| Compound | Symmetry | System | Theory | Energy of substitution [eV] |
|---|---|---|---|---|
| monoclinic ordered Ge0.7Si0.3 | Cm, #8 | aluminum at the silicon position (site 2 of 3), 1 in 9 | PET-OMat-S (machine-learned potential) | 0.33 |